Calculated properties

4H-silicon carbide, Mg–Cl complex (Mg(Si)–Cl(C)), 4H polytype, charge +1, on the C site with 4 Si at 1.89 Å and the Si site with 4 C at 1.89 to 1.90 Å by r2SCAN (remark: such values missed their lab check) → initial-state C 1s binding-energy shift from the perfect crystal (mean over 3 atoms 2.5 Å from the defect's centre) -0.88 eV, initial-state Si 2p binding-energy shift from the perfect crystal (mean over 2 atoms 2.8 Å from the defect's centre) 1.36 eV, initial-state Si 2p binding-energy shift from the perfect crystal (one atom 2.9 Å from the defect's centre) 1.42 eV, initial-state C 1s binding-energy shift from the perfect crystal (one atom 3.3 Å from the defect's centre) 0.66 eV, initial-state Si 2p binding-energy shift from the perfect crystal (mean over 2 atoms 3.6 Å from the defect's centre) -0.02 eV, initial-state Si 2p binding-energy shift from the perfect crystal (one atom 3.7 Å from the defect's centre) -0.01 eV
diamond (carbon), S–Mg complex (S(C)–Mg(C)), charge -2 by r2SCAN (remark: such values missed their lab check; one k-point can split like atoms by about 0.3 eV) → initial-state C 1s binding-energy shift from the perfect crystal (one atom 2.8 Å from the defect's centre, the lower in value of 2 sorts there) -4.49 eV, initial-state C 1s binding-energy shift from the perfect crystal (mean over 2 atoms 2.8 Å from the defect's centre, the higher in value of 2 sorts there) -1.29 eV, initial-state C 1s binding-energy shift from the perfect crystal (mean over 2 atoms 2.9 Å from the defect's centre) -1.54 eV, initial-state C 1s binding-energy shift from the perfect crystal (mean over 2 atoms 3.1 Å from the defect's centre) -1.44 eV, initial-state C 1s binding-energy shift from the perfect crystal (one atom 3.2 Å from the defect's centre) -0.99 eV